Formula & System & Functional & Remark & net spin polarization N↑ − N↓ in charge state 0 [Bohr magnetons] & d(La–O), shortest bond of the La atom, q = 0 [Å] & Intrinsic atomic orbital charge, La atom, q = 0 [e] & Hirshfeld spin on the main spin-bearing atom, Si, q = 0 [Bohr magnetons] \\
\hline
lanthanum on the silicon site near the Si$_4$O$_5$N$_2$/silicon(001) interface & 1.5 Å into the amorphous Si4O5N2 from interface 2, at a site bonded to 1 N + 3 O & HSE & one site in one model & 1 & 2.174 & 1.23 & 0.37 \\